SnCd3Se2Te2 (space group R3m), on the lattice of SnGe3Se2Te2 by r2SCAN+rVV10 -> average nearest-neighbor distance ⟨d_NN⟩ 2.935 Å, average Cd-site bond length (first coordination sphere) 2.938 Å
Li4HF3 (space group Pm-3m), +2.25% shear strain between [110] and [001] by DFT (r2SCAN) -> average nearest-neighbor distance ⟨d_NN⟩ 1.999 Å, shortest Li–neighbor distance in the first coordination shell 1.999 Å, maximum first-shell Li–neighbour separation r_max 1.999 Å